Computed values

Si–Si bond rupture in aqueous medium with F⁻ as the etching species (silicon represented by the cluster Si(SiH3)3–SiH3), 1 M etchant, +3 explicit H2O, direct reaction, no adduct formed / ωB97M-V/SMD//B3LYP-D4 (remark: this method missed its lab check) / in vacuo electronic energy contribution to the free energy of activation at 25 °C: -13.5 kJ mol⁻¹ / solvation contribution to the Gibbs free energy of activation (implicit solvent, 25 °C): 82.6 kJ mol⁻¹ / ZPE contribution to ΔG‡ at 25 °C: 2.8 kJ mol⁻¹ / thermal enthalpy term ΔH‡_therm of the Gibbs energy of activation at 25 °C: 0.3 kJ mol⁻¹ / entropy term (-TΔS) of the free energy barrier at 25 °C: 56.5 kJ mol⁻¹
Si-Sn oxidation reaction of SiH2(OH)-SnH3 (a molecular model of SiGeSn) with aqueous peroxyacetic acid, with 3 extra water molecules treated explicitly, 1 mol L⁻¹ etchant, oxidation via a multistep mechanism / ωB97M-V/SMD//B3LYP-D4 (remark: this method missed its lab check) / in vacuo electronic energy contribution to the free energy of activation at 25 °C: 57.2 kJ mol⁻¹ / solvation contribution to the Gibbs free energy of activation (implicit solvent, 25 °C): -37.5 kJ mol⁻¹ / ZPE contribution to ΔG‡ at 25 °C: -1.6 kJ mol⁻¹ / thermal enthalpy term ΔH‡_therm of the Gibbs energy of activation at 25 °C: -2.4 kJ mol⁻¹ / entropy term (-TΔS) of the free energy barrier at 25 °C: 57.0 kJ mol⁻¹
aqueous cleavage of the Ge-N bond of Ge(OH)3-NHGeH3 (a cluster model of germanium oxynitride) by HF, 3 extra explicit H2O, [etchant] = 1 M, associative pathway / ωB97M-V/SMD//B3LYP-D4 (remark: this method missed its lab check) / in vacuo electronic energy contribution to the free energy of activation at 25 °C: 73.5 kJ mol⁻¹ / solvation contribution to the Gibbs free energy of activation (implicit solvent, 25 °C): -23.5 kJ mol⁻¹ / ZPE contribution to ΔG‡ at 25 °C: -7.1 kJ mol⁻¹ / thermal enthalpy term ΔH‡_therm of the Gibbs energy of activation at 25 °C: 0.2 kJ mol⁻¹ / entropy term (-TΔS) of the free energy barrier at 25 °C: -1.6 kJ mol⁻¹
cleavage of the Al–N bond by HBr in water for the Al(OH)2(H2O)-NHAl(OH)2(H2O) cluster model of AlN, 3 additional explicit water molecules, 1 M preassociated etchant, direct pathway without adduct formation / ωB97M-V/SMD//B3LYP-D4 (remark: this method missed its lab check; the metal has fewer neighbors than in many solids, so may react far more easily than its film; the metal may hold too few waters; ωB97M-V's barriers on metals are below measured ones; forms with a further bridge, which can be much lower, were left out) / in vacuo electronic energy contribution to the free energy of activation at 25 °C: 41.8 kJ mol⁻¹ / solvation contribution to the Gibbs free energy of activation (implicit solvent, 25 °C): 42.3 kJ mol⁻¹ / ZPE contribution to ΔG‡ at 25 °C: -13.6 kJ mol⁻¹ / thermal enthalpy term ΔH‡_therm of the Gibbs energy of activation at 25 °C: 2.1 kJ mol⁻¹ / entropy term (-TΔS) of the free energy barrier at 25 °C: -4.6 kJ mol⁻¹
cleavage of the Ge–H bond in the Ge(SiH3)2F–H cluster model of SiGe by OH⁻ in aqueous solution, 3 extra explicit H2O, [etchant] = 1 M, associative pathway / ωB97M-V/SMD//B3LYP-D4 (remark: this method missed its lab check; ωB97M-V's barriers for Ge and SiGe are far above those from measured etch rates) / in vacuo electronic energy contribution to the free energy of activation at 25 °C: 102.3 kJ mol⁻¹ / solvation contribution to the Gibbs free energy of activation (implicit solvent, 25 °C): 12.2 kJ mol⁻¹ / ZPE contribution to ΔG‡ at 25 °C: -13.6 kJ mol⁻¹ / thermal enthalpy term ΔH‡_therm of the Gibbs energy of activation at 25 °C: -2.8 kJ mol⁻¹ / entropy term (-TΔS) of the free energy barrier at 25 °C: 5.6 kJ mol⁻¹
the aqueous cleavage of the Ge-Si bond of GeH2(SiH3)-SiH3 (a cluster model of SiGe) by HF2⁻ with NH4⁺, 3 further explicit waters, etchant at 1 mol/L, its parts already together, direct path with no adduct / ωB97M-V/SMD//B3LYP-D4 (remark: this method missed its lab check; ωB97M-V's barriers for Ge and SiGe are far above those from measured etch rates) / in vacuo electronic energy contribution to the free energy of activation at 25 °C: 124.5 kJ mol⁻¹ / solvation contribution to the Gibbs free energy of activation (implicit solvent, 25 °C): -7.5 kJ mol⁻¹ / ZPE contribution to ΔG‡ at 25 °C: -2.5 kJ mol⁻¹ / thermal enthalpy term ΔH‡_therm of the Gibbs energy of activation at 25 °C: 1.9 kJ mol⁻¹ / entropy term (-TΔS) of the free energy barrier at 25 °C: 48.6 kJ mol⁻¹
reaction of NH2OH, via its O atom, with the GeO2 cluster model Ge(OH)3-OGe(OH)3 that breaks the Ge–O bond in aqueous solution, 3 extra explicit H2O, [etchant] = 1 M, associative pathway / ωB97M-V/SMD//B3LYP-D4 (remark: this method missed its lab check) / in vacuo electronic energy contribution to the free energy of activation at 25 °C: -23.2 kJ mol⁻¹ / solvation contribution to the Gibbs free energy of activation (implicit solvent, 25 °C): 5.6 kJ mol⁻¹ / ZPE contribution to ΔG‡ at 25 °C: 5.8 kJ mol⁻¹ / thermal enthalpy term ΔH‡_therm of the Gibbs energy of activation at 25 °C: -6.5 kJ mol⁻¹ / entropy term (-TΔS) of the free energy barrier at 25 °C: 70.9 kJ mol⁻¹
reaction of HF2⁻ with Si(OSiH3)2(GeH3)-GeH3 in water, breaking the Si–Ge bond (cluster model of native-oxide-covered SiGe), 3 extra explicit H2O, [etchant] = 1 M, associative pathway / ωB97M-V/SMD//B3LYP-D4 (remark: this method missed its lab check; ωB97M-V's barriers for Ge and SiGe are far above those from measured etch rates) / in vacuo electronic energy contribution to the free energy of activation at 25 °C: -66.3 kJ mol⁻¹ / solvation contribution to the Gibbs free energy of activation (implicit solvent, 25 °C): 55.4 kJ mol⁻¹ / ZPE contribution to ΔG‡ at 25 °C: 0.1 kJ mol⁻¹ / thermal enthalpy term ΔH‡_therm of the Gibbs energy of activation at 25 °C: -2.3 kJ mol⁻¹ / entropy term (-TΔS) of the free energy barrier at 25 °C: 62.1 kJ mol⁻¹
Si-Si bond scission by HF2⁻(aq) in Si(OSiH3)3-SiH3 (a molecular model of Si under native oxide), 3 extra explicit H2O, [etchant] = 1 M, associative pathway / ωB97M-V/SMD//B3LYP-D4 (remark: this method missed its lab check; B3LYP-D4 and ωB97M-V disagree, so the saddle may be misplaced) / in vacuo electronic energy contribution to the free energy of activation at 25 °C: -87.3 kJ mol⁻¹ / solvation contribution to the Gibbs free energy of activation (implicit solvent, 25 °C): 85.0 kJ mol⁻¹ / ZPE contribution to ΔG‡ at 25 °C: 13.4 kJ mol⁻¹ / thermal enthalpy term ΔH‡_therm of the Gibbs energy of activation at 25 °C: -3.9 kJ mol⁻¹ / entropy term (-TΔS) of the free energy barrier at 25 °C: 68.6 kJ mol⁻¹
HO2⁻-mediated Si–H bond oxidation of the SiGe model cluster SiH2(GeH3)–H in aqueous solution, with 3 extra water molecules treated explicitly, 1 mol L⁻¹ etchant, oxidation via a multistep mechanism / ωB97M-V/SMD//B3LYP-D4 (remark: this method missed its lab check; probably too high, as this functional overestimates saddles with a long O-O bond) / in vacuo electronic energy contribution to the free energy of activation at 25 °C: -28.4 kJ mol⁻¹ / solvation contribution to the Gibbs free energy of activation (implicit solvent, 25 °C): 64.1 kJ mol⁻¹ / ZPE contribution to ΔG‡ at 25 °C: 2.1 kJ mol⁻¹ / thermal enthalpy term ΔH‡_therm of the Gibbs energy of activation at 25 °C: 1.0 kJ mol⁻¹ / entropy term (-TΔS) of the free energy barrier at 25 °C: 46.3 kJ mol⁻¹
aqueous cleavage of the Si-O bond of Si(CH3)(OH)2-OSiH3 (a cluster model of a low-k organosilicate) by HO2⁻ (keeping its O-O bond), 3 extra explicit H2O, [etchant] = 1 M, associative pathway / ωB97M-V/SMD//B3LYP-D4 (remark: this method missed its lab check) / in vacuo electronic energy contribution to the free energy of activation at 25 °C: 46.2 kJ mol⁻¹ / solvation contribution to the Gibbs free energy of activation (implicit solvent, 25 °C): 6.2 kJ mol⁻¹ / ZPE contribution to ΔG‡ at 25 °C: 1.7 kJ mol⁻¹ / thermal enthalpy term ΔH‡_therm of the Gibbs energy of activation at 25 °C: -3.2 kJ mol⁻¹ / entropy term (-TΔS) of the free energy barrier at 25 °C: 8.9 kJ mol⁻¹
aqueous-phase scission of the silicon–oxygen bond in Si(OH)2F-OSiH3 (a molecular model for SiO2) by the F⁻ ion, 3 extra explicit H2O, [etchant] = 1 M, associative pathway / ωB97M-V/SMD//B3LYP-D4 (remark: this method missed its lab check) / in vacuo electronic energy contribution to the free energy of activation at 25 °C: 36.2 kJ mol⁻¹ / solvation contribution to the Gibbs free energy of activation (implicit solvent, 25 °C): 28.5 kJ mol⁻¹ / ZPE contribution to ΔG‡ at 25 °C: -4.3 kJ mol⁻¹ / thermal enthalpy term ΔH‡_therm of the Gibbs energy of activation at 25 °C: -3.5 kJ mol⁻¹ / entropy term (-TΔS) of the free energy barrier at 25 °C: 5.1 kJ mol⁻¹
Si–O bond-breaking reaction of the OH⁻ anion with the titanium silicate cluster Si(OH)3-OTi(OH)3 in water, 3 extra explicit H2O, [etchant] = 1 M, associative pathway / ωB97M-V/SMD//B3LYP-D4 (remark: this method missed its lab check; the metal has fewer neighbors than in many solids, so may react far more easily than its film; the metal may hold too few waters; forms with a further bridge, which can be much lower, were left out) / in vacuo electronic energy contribution to the free energy of activation at 25 °C: 100.5 kJ mol⁻¹ / solvation contribution to the Gibbs free energy of activation (implicit solvent, 25 °C): -14.2 kJ mol⁻¹ / ZPE contribution to ΔG‡ at 25 °C: -8.0 kJ mol⁻¹ / thermal enthalpy term ΔH‡_therm of the Gibbs energy of activation at 25 °C: -4.2 kJ mol⁻¹ / entropy term (-TΔS) of the free energy barrier at 25 °C: 7.6 kJ mol⁻¹
aqueous cleavage of the Ti-N bond of Ti(NH2)3-NHTi(NH2)3 (a cluster model of a nitrogen-rich nitride of Ti) by HCl, 3 additional explicit water molecules, 1 M preassociated etchant, direct pathway without adduct formation / ωB97M-V/SMD//B3LYP-D4 (remark: this method missed its lab check; the metal has fewer neighbors than in many solids, so may react far more easily than its film; the metal may hold too few waters; ωB97M-V's barriers on metals are below measured ones; forms with a further bridge, which can be much lower, were left out) / in vacuo electronic energy contribution to the free energy of activation at 25 °C: 3.8 kJ mol⁻¹ / solvation contribution to the Gibbs free energy of activation (implicit solvent, 25 °C): 47.3 kJ mol⁻¹ / ZPE contribution to ΔG‡ at 25 °C: 1.0 kJ mol⁻¹ / thermal enthalpy term ΔH‡_therm of the Gibbs energy of activation at 25 °C: -4.3 kJ mol⁻¹ / entropy term (-TΔS) of the free energy barrier at 25 °C: 9.6 kJ mol⁻¹
aqueous cleavage of the Si-O bond of Si(CH2SiH3)(OH)2-OSiH3 (a cluster model of a low-k film or a silane's monolayer) by F⁻, 3 extra explicit H2O, [etchant] = 1 M, associative pathway / ωB97M-V/SMD//B3LYP-D4 (remark: this method missed its lab check) / in vacuo electronic energy contribution to the free energy of activation at 25 °C: -94.9 kJ mol⁻¹ / solvation contribution to the Gibbs free energy of activation (implicit solvent, 25 °C): 77.2 kJ mol⁻¹ / ZPE contribution to ΔG‡ at 25 °C: 17.3 kJ mol⁻¹ / thermal enthalpy term ΔH‡_therm of the Gibbs energy of activation at 25 °C: -6.5 kJ mol⁻¹ / entropy term (-TΔS) of the free energy barrier at 25 °C: 71.9 kJ mol⁻¹
aqueous cleavage of the Si-H bond of Si(OH)-H on an edge of a ten-atom cage cut from silicon and capped with H, as on a (100) face (a cluster model of silicon) by HF, 3 extra explicit H2O, [etchant] = 1 M, associative pathway / ωB97M-V/SMD//B3LYP-D4 (remark: this method missed its lab check) / in vacuo electronic energy contribution to the free energy of activation at 25 °C: 24.5 kJ mol⁻¹ / solvation contribution to the Gibbs free energy of activation (implicit solvent, 25 °C): -3.9 kJ mol⁻¹ / ZPE contribution to ΔG‡ at 25 °C: -4.3 kJ mol⁻¹ / thermal enthalpy term ΔH‡_therm of the Gibbs energy of activation at 25 °C: 1.2 kJ mol⁻¹ / entropy term (-TΔS) of the free energy barrier at 25 °C: 48.0 kJ mol⁻¹
Si–N bond cleavage by H3PO4 at Si(NH2)2-NH in the Si(NH2)2NH(SiH2NH) ring (silicon nitride cluster model) in aqueous solution, 3 extra explicit H2O, [etchant] = 1 M, associative pathway / ωB97M-V/SMD//B3LYP-D4 (remark: this method missed its lab check; ωB97M-V's Si-N barriers are far below those from measured etch rates) / in vacuo electronic energy contribution to the free energy of activation at 25 °C: 14.4 kJ mol⁻¹ / solvation contribution to the Gibbs free energy of activation (implicit solvent, 25 °C): -7.8 kJ mol⁻¹ / ZPE contribution to ΔG‡ at 25 °C: 3.2 kJ mol⁻¹ / thermal enthalpy term ΔH‡_therm of the Gibbs energy of activation at 25 °C: -1.4 kJ mol⁻¹ / entropy term (-TΔS) of the free energy barrier at 25 °C: 3.0 kJ mol⁻¹
the aqueous cleavage of the Si-Ge bond of SiH(GeH3)F-GeH3 (a cluster model of SiGe) by F⁻, 3 further explicit waters, etchant at 1 mol/L, associative path / ωB97M-V/SMD//B3LYP-D4 (remark: this method missed its lab check; ωB97M-V's barriers for Ge and SiGe are far above those from measured etch rates) / in vacuo electronic energy contribution to the free energy of activation at 25 °C: -91.5 kJ mol⁻¹ / solvation contribution to the Gibbs free energy of activation (implicit solvent, 25 °C): 69.2 kJ mol⁻¹ / ZPE contribution to ΔG‡ at 25 °C: 3.9 kJ mol⁻¹ / thermal enthalpy term ΔH‡_therm of the Gibbs energy of activation at 25 °C: 0.7 kJ mol⁻¹ / entropy term (-TΔS) of the free energy barrier at 25 °C: 54.4 kJ mol⁻¹
aqueous cleavage of the Si-Si bond of SiH(OSiH3)(SiH3)-SiH3 (a cluster model of silicon's native oxide) by water, associative pathway in pure water, 3 extra explicit H2O / ωB97M-V/SMD//B3LYP-D4 (remark: this method missed its lab check) / in vacuo electronic energy contribution to the free energy of activation at 25 °C: 153.6 kJ mol⁻¹ / solvation contribution to the Gibbs free energy of activation (implicit solvent, 25 °C): -91.1 kJ mol⁻¹ / ZPE contribution to ΔG‡ at 25 °C: -0.9 kJ mol⁻¹ / thermal enthalpy term ΔH‡_therm of the Gibbs energy of activation at 25 °C: -2.1 kJ mol⁻¹ / entropy term (-TΔS) of the free energy barrier at 25 °C: 46.8 kJ mol⁻¹
the aqueous cleavage of the Ga-N bond of GaCl2(H2O)-NH2 (a cluster model of GaN) by HF, 3 further explicit waters, etchant at 1 mol/L, a path on which the metal first binds the new group / ωB97M-V/SMD//B3LYP-D4 (remark: this method missed its lab check; the metal has fewer neighbors than in many solids, so may react far more easily than its film; the metal may hold too few waters; ωB97M-V's barriers on metals are below measured ones) / in vacuo electronic energy contribution to the free energy of activation at 25 °C: -59.0 kJ mol⁻¹ / solvation contribution to the Gibbs free energy of activation (implicit solvent, 25 °C): 53.7 kJ mol⁻¹ / ZPE contribution to ΔG‡ at 25 °C: 3.4 kJ mol⁻¹ / thermal enthalpy term ΔH‡_therm of the Gibbs energy of activation at 25 °C: 1.0 kJ mol⁻¹ / entropy term (-TΔS) of the free energy barrier at 25 °C: 49.1 kJ mol⁻¹
oxidation of the Si–H bond in the silicon cluster model Si(SiH3)2F–H by aqueous H2O2, with 3 extra water molecules treated explicitly, 1 mol L⁻¹ etchant, oxidation via a multistep mechanism / ωB97M-V/SMD//B3LYP-D4 (remark: this method missed its lab check) / in vacuo electronic energy contribution to the free energy of activation at 25 °C: 30.2 kJ mol⁻¹ / solvation contribution to the Gibbs free energy of activation (implicit solvent, 25 °C): 27.7 kJ mol⁻¹ / ZPE contribution to ΔG‡ at 25 °C: -2.2 kJ mol⁻¹ / thermal enthalpy term ΔH‡_therm of the Gibbs energy of activation at 25 °C: 1.4 kJ mol⁻¹ / entropy term (-TΔS) of the free energy barrier at 25 °C: 48.1 kJ mol⁻¹
the aqueous cleavage of the Si-O bond of Si(OH)3-OSiH3 (a cluster model of SiO2) by water, 2 further explicit waters, in pure water, associative path / ωB97M-V/SMD//B3LYP-D4 (remark: this method missed its lab check) / in vacuo electronic energy contribution to the free energy of activation at 25 °C: 37.2 kJ mol⁻¹ / solvation contribution to the Gibbs free energy of activation (implicit solvent, 25 °C): -7.2 kJ mol⁻¹ / ZPE contribution to ΔG‡ at 25 °C: 10.3 kJ mol⁻¹ / thermal enthalpy term ΔH‡_therm of the Gibbs energy of activation at 25 °C: -10.5 kJ mol⁻¹ / entropy term (-TΔS) of the free energy barrier at 25 °C: 65.3 kJ mol⁻¹
splitting of Si(CH3)3–OSiH3 (a cluster mimicking low-k organosilica) at the Si–O bond by H2SO4 under aqueous conditions, 3 additional explicit water molecules, 1 M preassociated etchant, direct pathway without adduct formation / ωB97M-V/SMD//B3LYP-D4 (remark: this method missed its lab check) / in vacuo electronic energy contribution to the free energy of activation at 25 °C: -24.9 kJ mol⁻¹ / solvation contribution to the Gibbs free energy of activation (implicit solvent, 25 °C): 56.9 kJ mol⁻¹ / ZPE contribution to ΔG‡ at 25 °C: 5.6 kJ mol⁻¹ / thermal enthalpy term ΔH‡_therm of the Gibbs energy of activation at 25 °C: 4.2 kJ mol⁻¹ / entropy term (-TΔS) of the free energy barrier at 25 °C: 46.2 kJ mol⁻¹
aqueous-phase reaction of H2O with GeH2(GeH3)-GeH3 (Ge cluster model) that breaks the Ge-Ge bond, direct mechanism in pure water, no adduct, 3 extra explicit H2O / ωB97M-V/SMD//B3LYP-D4 (remark: this method missed its lab check; rough, as its top isn't a saddle; ωB97M-V's barriers for Ge and SiGe are far above those from measured etch rates) / in vacuo electronic energy contribution to the free energy of activation at 25 °C: 246.3 kJ mol⁻¹ / solvation contribution to the Gibbs free energy of activation (implicit solvent, 25 °C): -114.3 kJ mol⁻¹ / ZPE contribution to ΔG‡ at 25 °C: -3.0 kJ mol⁻¹ / thermal enthalpy term ΔH‡_therm of the Gibbs energy of activation at 25 °C: 2.4 kJ mol⁻¹ / entropy term (-TΔS) of the free energy barrier at 25 °C: 37.4 kJ mol⁻¹